ZrTa₂Nb₃(110) surface [No. 123], 4.7 Å thick film; hybrid DFT (HSE06) (remark: doubtful: it includes the strain energy of another functional's geometry); E_surf: 2.15 J/m^2
Ru4CuAl5 [P4/mmm], (110) surface, 8.5 Å film; hybrid DFT (HSE06) (remark: doubtful: it includes the strain energy of another functional's geometry); E_surf: 2.26 J/m^2
Hf₅Fe₄Cu(101) surface [No. 123], 12.1 Å thick film; DFT (r2SCAN); E_surf: 2.85 J/m^2
PtNi₂Cu₃(0001) surface [No. 166], 18.8 Å thick film; DFT (r2SCAN); E_surf: 1.51 J/m^2
BaMgAl₂Si(010) surface [No. 44], 9.2 Å thick film; hybrid DFT (HSE06) (remark: doubtful: it includes the strain energy of another functional's geometry); E_surf: 0.91 J/m^2
RbCaBrI₂(010) surface [No. 11], 4.6 Å thick film; DFT-PBEsol; E_surf: 0.15 J/m^2
Zr₃Rh₂NiGa₃(101̄0) surface [No. 189], 6.2 Å thick film; PET-OMat-S (machine-learned potential); E_surf: 1.72 J/m^2
BeCd3S4 [I-42m], (100) surface, 5.6 Å film; HSEsol (remark: doubtful: it includes the strain energy of another functional's geometry); E_surf: 1.19 J/m^2
monoclinic Cu2SiS3 [Cc], (010) surface, 11.0 Å film; hybrid DFT (HSE06) (remark: doubtful: it includes the strain energy of another functional's geometry); E_surf: 0.45 J/m^2
α-RuP4 [P21/c], (010) surface, 9.3 Å film; DFT-PBEsol; E_surf: 1.99 J/m^2
Hf2PdNi3Al2 [P3m1], (11-20) surface, 6.1 Å film; DFT-PBEsol; E_surf: 2.21 J/m^2
Au₂Sn(001) surface [No. 139], 12.7 Å thick film; DFT-PBEsol; E_surf: 1.15 J/m^2
Sc2PdCu2 [P4/mbm], (101) surface, 12.3 Å film; DFT-PBEsol; E_surf: 1.48 J/m^2
TaW₅Mo₄(110) surface [No. 123], 6.7 Å thick film; hybrid DFT (HSE06) (remark: doubtful: it includes the strain energy of another functional's geometry); E_surf: 3.64 J/m^2
Mg₂Au₄CuSn(101̄0) surface [No. 166], 5.3 Å thick film; vdW-DF2 (remark: doubtful: it includes the strain energy of another functional's geometry); E_surf: 0.30 J/m^2
Nb₂O₃(101̄1) surface [No. 148], 12.5 Å thick film; hybrid DFT (HSE06); E_surf: 0.77 J/m^2